YAlN2 (space group R-3m), Mg substituting for Y, 1 in 7 by r²SCAN → unit cell dimension a 3.169 Å, cell parameter along the c axis 15.35 Å, average of the 6 shortest interatomic distances from the doping site 2.286 Å, change in average atomic volume -2.453 %
Ga$_{2}$Al$_{3}$As$_{3}$Sb$_{2}$ (space group P1), neutral Al$_{Sb}$ center (next to 3 Al and 1 Ga), 30-atom cell, μ$_{i}$ = μ$_{i}$(pure element) by PBE → defect formation energy 2.11 eV